Calculated properties

crystal & symmetry & system & theory & remark & result & experiment \\
\hline
Mg2Zn3Se4Te & #160 & (11-20) surface plane, 6.2 Å thick film & DFT-HSE06 & - & surface energy γ 0.35 J/m² & - \\
MoPt2Cu & #123 & (110) surface plane, 7.8 Å thick film & DFT-PBEsol & - & density of states within about 0.2 eV of the Fermi energy 0.915 states/eV per atom & - \\
SrHfO3 & #63 & - & DFT (LDA) & - & formation energy per atom -3.65 eV per atom & SrHfO3 (monoclinic): formation enthalpy -1827 kJ/mol \\
IrO2 & #136 & gallium at the iridium position (GaIr), substituted fraction x = 1/8 & TPSS & doubtful: it includes the strain energy of another functional's geometry & energy of substitution -2.78 eV & - \\
ZrTi3V2Si6 & Pm & neutral Si-on-Ti antisite (next to 8 Si and 4 Ti), 24-atom cell, from the pure elements & DFT-HSE06 & doubtful: it includes the strain energy of another functional's geometry & formation enthalpy 2.09 eV & - \\
ordered Mg0.5Zn0.5Ag & #225 & (110) surface plane, 4.5 Å thick film & vdW-DF3-opt2 & doubtful: it includes the strain energy of another functional's geometry & surface energy γ 0.94 J/m² & - \\
CaNi4Au8 & #12 & neutral calcium on the nickel site (CaNi), 26-site supercell, all Δμ = 0 relative to the elemental phases & DFT-PBEsol & - & formation enthalpy 0.08 eV & - \\
CaCu2O3 & #59 & (100) surface plane, 8.1 Å thick film & DFT-PBEsol & - & electron affinity χ 3.88 eV & - \\
MgRh2Al & #123 & (110) surface plane, 8.5 Å thick film & WC & - & work function φ 4.29 eV & - \\
Na2MnTeO6 & #146 & selenium at the oxygen position (SeO) (3-fold site), substituted fraction x = 1/24 & DFT-r2SCAN & - & theoretical largest spacing between adjacent energy levels near the Fermi level 1.582 eV; theoretical ε(lowest unoccupied) − ε(highest occupied) 1.582 eV & - \\
MgNiSi3 & #107 & neutral silicon on the magnesium site (SiMg), 25-site supercell, all Δμ = 0 relative to the elemental phases & DFT-r2SCAN & - & formation enthalpy 1.62 eV & - \\
Cu4ZnAl & C2/m & Ga substituting for Zn, 1 in 6 & DFT-HSE06 & doubtful & density of states within about 0.4 eV of the Fermi energy 0.218 states/eV per atom & - \\